Computed values

formula & symmetry & case & functional & result \\
\hline
Bi1 Rb1 Te2 & R-3m & (10-14)-oriented surface, atoms: as cut & r2SCAN+rVV10 & ionization potential (semilocal DFT) 5.15 eV; depth of the conduction band minimum below the vacuum level in semilocal DFT 3.77 eV \\
CaAl2Si2-type BaCd2As2 & P-3m1 & temperature: 300, doping: 20 & r2SCAN meta-GGA & Fermi surface complexity factor at room temperature for an electron concentration of 10²⁰ cm⁻³ 2.3; ratio of the maximum n-type power factor along the best axis to the worst-axis power factor at the same carrier concentration and 300 K 49.4; p-type Nv*K* at room temperature and a carrier density of 10²⁰ cm⁻³ 1.8; best-to-worst-axis S²σ ratio at room temperature, at the hole concentration that maximizes the best-axis S²σ 1.1 \\
Fe1 Si3 & P21/m & - & r2SCAN meta-GGA & magnetization M 0.00 Bohr magnetons per atom \\
Mo1 Nb2 Ti3 & P21/m & - & r2SCAN meta-GGA & volumetric mass density 6.93 g/cc; energy relative to competing phases 23 meV per atom; cohesive energy (E_coh) 5.45 eV/atom; DOS at EF 1.07 per eV per atom \\
O5 Sb1 V1 & P212121 & - & r2SCAN+U & formation energy from the elements -1.94 eV/atom \\
MgTi2Rh3 & P4/mmm & - & r2SCAN meta-GGA & mean atomic volume 14.8 Å³ per atom \\
MgZr4C3 & R-3m & - & r2SCAN meta-GGA & magnetization M 0.00 Bohr magnetons per atom \\
PaPt3 & P63/mmc & (10-13) surface & r2SCAN meta-GGA & surface energy per unit area 1.65 J m⁻² \\
Ti7GeO16 & Pc & - & HSE06 hybrid DFT & theoretical VBM–CBM gap 3.86 eV \\
Mg1 Zr8 & Cmcm & - & r2SCAN meta-GGA & bulk modulus B 88 GPa \\
Na4US5 & I4/m & - & r2SCAN meta-GGA & formation energy from the elements -1.45 eV/atom \\
Cu6 Mn1 Se8 W1 & F-43m & - & r2SCAN+rVV10 & modulus of rigidity (G) 23 GPa; Young's modulus of elasticity 58 GPa \\